DFT results

G₀W₀@r²SCAN, with spin-orbit coupling where it matters, averaged at 300 K run on F2 O8 Ta3 Tl1 (No. 65), start: r²SCAN, carriers: electrons finished: average electron effective mass (G0W0) = 0.25 m_0
G₀W₀@r²SCAN, with spin-orbit coupling where it matters, averaged at 300 K, over all directions run on Hf1 Pd2 S6 (No. 156) finished: average electron effective mass (G0W0) = 0.61 m_0
G₀W₀@r²SCAN, with spin-orbit coupling where it matters, averaged at 300 K, over all directions run on In1 Sb1 Te1 Zn1 (No. 9), start: r²SCAN, carriers: electrons finished: average electron effective mass (G0W0) = 0.07 m_0
G₀W₀@r²SCAN, with spin-orbit coupling where it matters, averaged at 300 K, over all directions run on Bi3 K8 O24 Ta5 (No. 166) finished: average electron effective mass (G0W0) = 0.71 m_0
G₀W₀@r²SCAN, with spin-orbit coupling where it matters, averaged at 300 K, over all directions run on In3 Mg1 Sb3 Te1 (No. 160), start: r²SCAN, carriers: electrons finished: average electron effective mass (G0W0) = 0.08 m_0
G₀W₀@r²SCAN, with spin-orbit coupling where it matters, averaged at 300 K, over all directions run on Ba2 Nb1 O6 Tl1 (No. 87) finished: average electron effective mass (G0W0) = 0.34 m_0
G₀W₀@r²SCAN, with spin-orbit coupling where it matters, averaged at 300 K, over all directions run on Na1 Nb1 Se2 (No. 194) finished: average electron effective mass (G0W0) = 0.63 m_0
G₀W₀@r²SCAN, with spin-orbit coupling where it matters, averaged at 300 K, over all directions run on As7 Li1 Na6 S14 Sc14 (No. 146) finished: average electron effective mass (G0W0) = 0.52 m_0
G₀W₀@r²SCAN, with spin-orbit coupling where it matters, averaged at 300 K, over all directions run on HgGa4As4Te (P1), start: r²SCAN, carriers: electrons finished: average electron effective mass (G0W0) = 0.05 m_0
G₀W₀@r²SCAN, with spin-orbit coupling where it matters, averaged at 300 K run on 3C-SiC (F-43m), start: r²SCAN, carriers: electrons finished: average electron effective mass (G0W0) = 0.29 m_0
G₀W₀@r²SCAN, with spin-orbit coupling where it matters, averaged at 300 K, over all directions run on ordered GeTe0.5Se0.5 (No. 166) finished: average electron effective mass (G0W0) = 0.16 m_0
G₀W₀@r²SCAN, with spin-orbit coupling where it matters, averaged at 300 K run on As2 Cd2 In2 Mg1 S1 Se2 (No. 44), start: r²SCAN, carriers: electrons finished: average electron effective mass (G0W0) = 0.11 m_0
G₀W₀@r²SCAN, with spin-orbit coupling where it matters, averaged at 300 K, over all directions run on O6 Sr1 Ta2 (No. 123) finished: average electron effective mass (G0W0) = 0.44 m_0
G₀W₀@r²SCAN, with spin-orbit coupling where it matters, averaged at 300 K, over all directions run on Ge1 Pt1 S1 (No. 198) finished: average electron effective mass (G0W0) = 2.10 m_0